titanium palladium silicide (TiPdSi$_{2}$) (Pmc2$_{1}$, orthorhombic), (010) slab, 9.5 Å film; WC; calculated bandgap 0.0 eV
delta′-niobium nitride (P6$_{3}$/mmc, hexagonal); GGA-PBEsol; density of states within about 0.2 eV of the Fermi energy 0.200 states/eV per atom; average v$_{F}$ 4.783 10⁵ m/s
hcp aluminum, Mg substitutional, 1 in 48; LDA; density of states within about 0.4 eV of the Fermi energy 0.399 states/eV per atom
Ag2GeO3 (Pmmn), (100) surface, 6.1 Å film; GGA-PBEsol; mean nearest-neighbour distance 1.874 angstrom; slab thickness between the outermost nuclei 5.245 angstrom; shortest interatomic distance 1.689 angstrom
zinc-blende SiGe (F-43m); SevenNet-0 (machine-learned potential); formation energy from the elements 0.0 eV/atom
barium calcium gallium phosphide (BaCaGa$_{4}$P$_{4}$) (P$\bar{3}$m1, trigonal), neutral native Ca interstitial, 30-atom cell, from the pure elements; r2SCAN+SOC (remark: doubtful: it includes the strain energy of another functional's geometry); defect formation enthalpy ΔH$_{f}$ 0.1 eV
palladium indium arsenide (Pd$_{5}$InAs) (P4/mmm, tetragonal); LDA; density of states within about 0.4 eV of the Fermi energy 0.216 states/eV per atom
wurtzite ZnS (P63mc), (10-10) surface, 13.1 Å film; GGA-PBE; electron affinity 3.6 eV; vs observed: ZnS (cubic, F-43m): electron affinity 3.9 eV (298 K)